Computed values

We ran DFT-PBEsol on the band of the antisymmetric N-C stretch of CH3 bonded to N (mixed with the rock of CH3 bonded to N; the lower in wavenumber of 2 such; one mode per cell) at the reacting site before the step O-Hf(C5H5)(NMe2)2* → O-HfH(C5H5)(NMe2)* + MeN=CH2 (earlier: HfCp(NMe2)3 binds at O-H and loses NMe2 as HNMe2) on alpha-cristobalite SiO2 (101) surface carrying 4.9 × 10¹⁴ single silanols/cm² (1.6 nm² cell) (remark: such values missed their lab check in r2SCAN+rVV10) and found that its harmonic normal-mode frequency is 1130 1/cm.
We ran r2SCAN+rVV10 on the band of the symmetric Ge-B stretch of BH2 bonded to two Ge (one mode per cell) at the reacting site after the step B2H6(g) → BH3* + BH3(g) (at two bonded surface atoms (bare Ge and bare Ge)) on H/Si(110) (H-capped everywhere but the reacting site) (1.3 nm² cell) (remark: the product may have lower forms) and found that its harmonic normal-mode frequency is 442 1/cm and its harmonic frequency with H replaced by D is 423 1/cm.